Calculated properties

formula; case; method; remark; result
hydrogenated amorphous silicon carbide (SiC:H) with 42% H (modelled as Si40C44H60); reaction Si-CH3 + H2 → Si-H + CH4 of one molecule with one Si-CH3 bond, at one 1.89 Å bond picked for a low transition state, with the attacked Si bonded to 3 C and 1 Si, and the leaving C to 3 H and 1 Si at angles of 107°, 107° and 119° to the bond, with the molecule beside it, before it reacts; r2SCAN+rVV10; the glass is a bond-switching model; "atoms-in-molecules (AIM) charge on the Si undergoing attack 2.01 e; Bader charge on the leaving C atom -0.67 e; Bader charge on the attacking H atom of the molecule -0.06 e; net Bader charge on the transferring H 0.03 e"
low-k organosilicate glass (SiCOH) with a 2:3 CH3:Si ratio (Si27C18O45H54 supercell); reaction Si-CH3 + HBr → Si-Br + CH4 of one molecule with one Si-CH3 bond, one representative 1.84 Å Si–C bond, first shell of attacked Si: 3 O + 1 C, of leaving C: 3 H + 1 Si at 110°, 112° and 112° from the bond, values at the reaction saddle point; r2SCAN+rVV10; the glass is a bond-switching model; "atoms-in-molecules (AIM) charge on the Si undergoing attack 3.15 e; Bader charge on the leaving C atom -0.44 e; Bader charge of the bromine from the molecule -0.64 e; net Bader charge on the transferring H 0.08 e"
hydrogenated amorphous silicon carbonitride (SiCN:H) with 39% H (modelled as Si36N22C28H54); reaction Si-CH3 + HCl → Si-Cl + CH4 of one molecule with one Si-CH3 bond, at one 1.87 Å bond picked as typical, with the attacked Si bonded to 1 H and 3 C, and the leaving C to 3 H and 1 Si at angles of 105°, 113° and 114° to the bond, before the molecule comes; r2SCAN+rVV10; the glass is a bond-switching model; "atoms-in-molecules (AIM) charge on the Si undergoing attack 2.74 e; Bader charge on the leaving C atom -0.72 e"
H-free a-SiO_xC_y with 9 at.% C (cell composition Si42C10O64); reaction Si-C + HF → Si-F + H-C of one molecule with one Si-C bond, at one 1.98 Å bond picked for a low product, with the attacked Si bonded to 3 O and 1 C, and the leaving C to 4 Si at angles of 108°, 108° and 120° to the bond, with the molecule beside it, before it reacts; r2SCAN+rVV10; the glass is a bond-switching model; "atoms-in-molecules (AIM) charge on the Si undergoing attack 3.09 e; Bader charge on the leaving C atom -2.77 e; Bader charge of the fluorine from the molecule -0.79 e; net Bader charge on the transferring H 0.75 e"